Computed values

According to r2SCAN + Landauer transport, the Σ9 (552)/(-1-12)[1-10] asymmetric tilt grain boundary in bcc W (remark: this method missed its lab check; may not be converged) has a RA product of 1.67 fΩ m², a mean electron reflectivity seen from the (552) grain of 57.9 %, a mean electron reflectivity seen from the (-1-12) grain of 58.3 % and an area-normalised Landauer conductance, G/A of 0.3486 ×10¹⁵ S/m².
According to PBEsol + Landauer transport, the interface between two C11b MoSi2(110) slabs with an interlayer of 2.8 F atoms per nm² (listed in order from bottom to top, close-packed rows aligned in plane) (remark: the same calculation in r2SCAN missed its lab check on sharp joins of pure metals; an idealized interface; sensitive to the cell, as the crystal has few channels) has a RA product of 28.9 fΩ m², a mean electron reflectance of 77.8 % and an area-normalised Landauer conductance, G/A of 0.02692 ×10¹⁵ S/m².
According to PBEsol + Landauer transport, the asymmetric 51.7° grain boundary (6 -8 5)/(2 0 -1) (Σ25) in CsCl-type NiAl (remark: the same calculation in r2SCAN missed its lab check on pure metals' clean boundaries; may depend on the cell's size; a form of nearly equal energy has another resistance; may not be converged) has a RA product of 0.637 fΩ m², a mean electron reflectivity seen from the (6 -8 5) grain of 41.4 %, a mean electron reflectivity seen from the (2 0 -1) grain of 38.4 % and an area-normalised Landauer conductance, G/A of 0.6266 ×10¹⁵ S/m².
According to LAK + Landauer transport, the Σ61 (954)[-111] symmetric tilt grain boundary in bcc Mo (remark: the same calculation in r2SCAN missed its lab check) has a RA product of 0.750 fΩ m², a mean electron reflectance of 46.3 % and an area-normalised Landauer conductance, G/A of 0.6176 ×10¹⁵ S/m².
At the LAK + Landauer transport level, the asymmetric 22.6° grain boundary (13 -11 3)/(7 13 -9) (Σ13) in fluorite CoSi2 (remark: the same calculation in r2SCAN missed its lab check on pure metals' clean boundaries) shows a RA product of 2.10 fΩ m², a mean electron reflectivity seen from the (13 -11 3) grain of 62.4 %, a mean electron reflectivity seen from the (7 13 -9) grain of 63.1 % and an area-normalised Landauer conductance, G/A of 0.2992 ×10¹⁵ S/m².
At the PBEsol+SOC + Landauer transport level, the Cu(111)–Ir(111) junction of two fcc metals (listed from the bottom up, coherent, strained by up to 3.8%, close-packed rows parallel) (remark: the same calculation in r2SCAN missed its lab check; an idealized interface) shows a RA product of 0.469 fΩ m², a mean electron reflection probability for incidence from the lower Cu of 23.2 %, an average probability that an electron coming from the upper Ir is reflected of 56.2 % and an area-normalised Landauer conductance, G/A of 0.8462 ×10¹⁵ S/m².
According to r2SCAN + Landauer transport, the Rh2Si-terminated MnP-type RhSi(101) / 7.7 O atoms per nm² / Rh2Si-terminated MnP-type RhSi(101) junction (bottom layer first, close-packed rows kept parallel, leads in twinned orientation) (remark: this method missed its lab check on sharp joins of pure metals; an idealized interface; may not be converged; sensitive to the cell, as the crystal has few channels; a lower structure may exist) has a RA product of 13.8 fΩ m², a mean electron reflectance of 71.4 % and an area-normalised Landauer conductance, G/A of 0.05192 ×10¹⁵ S/m².
According to r2SCAN + Landauer transport, the Σ65 (810)[001] symmetric tilt grain boundary in fcc Rh (remark: this method missed its lab check) has a RA product of 0.231 fΩ m², a mean electron reflectance of 35.5 % and an area-normalised Landauer conductance, G/A of 1.532 ×10¹⁵ S/m².
According to r2SCAN + Landauer transport, the Σ19 (331)[1-10] symmetric tilt grain boundary in rock-salt TaC (remark: this method missed its lab check on pure metals' clean boundaries; may not be converged) has a RA product of 2.49 fΩ m², a mean electron reflectance of 73.4 % and an area-normalised Landauer conductance, G/A of 0.2944 ×10¹⁵ S/m².
According to LAK + Landauer transport, the (301)[010] symmetric tilt grain boundary in C11b WSi2 (remark: the same calculation in r2SCAN missed its lab check on pure metals' clean boundaries; sensitive to the cell, as the crystal has few channels) has a RA product of 12.0 fΩ m², a mean electron reflectance of 60.9 % and an area-normalised Landauer conductance, G/A of 0.05086 ×10¹⁵ S/m².
According to LAK + Landauer transport, the (20-27)[1-210] symmetric tilt grain boundary of hcp Ru (remark: the same calculation in r2SCAN missed its lab check; a lower structure may exist) has a RA product of 0.494 fΩ m², a mean electron reflectance of 46.6 % and an area-normalised Landauer conductance, G/A of 0.9433 ×10¹⁵ S/m².
At the PBEsol + Landauer transport level, the asymmetric 61.9° grain boundary (1 -5 5)/(-7 -1 1) (Σ17) in fcc Cu (remark: the same calculation in r2SCAN missed its lab check) shows a RA product of 0.144 fΩ m², a mean electron reflectivity seen from the (1 -5 5) grain of 15.5 %, a mean electron reflectivity seen from the (-7 -1 1) grain of 12.9 % and an area-normalised Landauer conductance, G/A of 0.9825 ×10¹⁵ S/m².
At the r2SCAN + Landauer transport level, the L12 Al3Sc(111) / 8.1 S atoms per nm² / L12 Al3Sc(111) junction (listed from the bottom up, close-packed rows parallel, the two leads aligned) (remark: this method missed its lab check on sharp joins of pure metals; an idealized interface) shows a RA product of 2.30 fΩ m², a mean electron reflectance of 55.3 % and an area-normalised Landauer conductance, G/A of 0.2410 ×10¹⁵ S/m².
At the PBEsol+SOC + Landauer transport level, the Σ3 (11-1)/(-1-15)[1-10] asymmetric tilt grain boundary in fcc Ir (remark: the same calculation in r2SCAN missed its lab check) shows a RA product of 0.532 fΩ m², a mean electron reflectivity seen from the (11-1) grain of 48.3 %, a mean electron reflectivity seen from the (-1-15) grain of 51.7 % and an area-normalised Landauer conductance, G/A of 0.9391 ×10¹⁵ S/m².
At the PBEsol+SOC + Landauer transport level, the hcp Ru(0001) / Ta-terminated CuAl2-type Ta2Si(110) junction (listed from the bottom up, matched at 13:4 surface cells, strained by up to 1.8%, each crystal's close-packed rows turned from the last one's by 15°) (remark: the same calculation in r2SCAN missed its lab check on sharp joins of pure metals; an idealized interface; may not be converged; a lower structure may exist) shows a RA product of 4.38 fΩ m², a mean electron reflection probability for incidence from the lower Ru of 90.4 %, a mean reflection probability, electrons incident from upper Ta2Si of 46.7 % and an area-normalised Landauer conductance, G/A of 0.1567 ×10¹⁵ S/m².
According to PBEsol + Landauer transport, the (20-21) TB in MoP (WC structure) (remark: the same calculation in r2SCAN missed its lab check on pure metals' clean boundaries) has a RA product of 1.63 fΩ m², a mean electron reflectance of 51.5 % and an area-normalised Landauer conductance, G/A of 0.3163 ×10¹⁵ S/m².